Computed values

| crystal | space group | system | theory | remark | result |
|---|---|---|---|---|---|
| NiAu | R-3m | neutral Au-on-Ni antisite, 32-atom cell, Au-rich | MACE-MPA-0 (machine-learned potential) | - | formation enthalpy 0.14 eV |
| In4GaP2Sb3 | Cm | neutral P-site vacancy (V_P) (next to 4 In), pure-element reservoirs, 30-atom supercell | PBE | doubtful | formation enthalpy 2.09 eV |
| intermetallic Pt3Al | I4/mcm | (101) surface, 4.5 Å thin film | PBEsol | - | specific surface energy 1.96 J m⁻² |
| 3R-WS2 | R3m | 2D slab, 2-layer stack | PBE0@PBE | doubtful | CBM depth below vacuum 3.22 eV |
| intermetallic FeSn2 | I4/mcm | (101) surface, 6.1 Å thin film | PBEsol | not the ground state | specific surface energy 0.95 J m⁻² |
| magnesium zinc oxide MgZnO2 | Amm2 | neutral H interstitial (H_i), (10-10) biaxial strain ε = -0.5%, 32-atom cell, relative to the pure elements | PBE | doubtful: it includes the strain energy of another functional's geometry | formation enthalpy 2.14 eV |
| intermetallic PtGa4 | Ccce | (110) surface, 5.0 Å thin film | PBEsol | doubtful | near-Fermi-level density of states (DOS, window half-width ≈ 0.2 eV) 0.382 states/eV per atom |
| ScSi2TaO8 | I-4m2 | Al substituting for Si (site 1 of 2), 16.7% Al | LDA | doubtful: the moment doesn't fit the electron count, so bands are partly filled on this k-mesh | total magnetization of the cell 0.744 μ_B; largest local magnetic moment (spin contribution) 0.095 μ_B |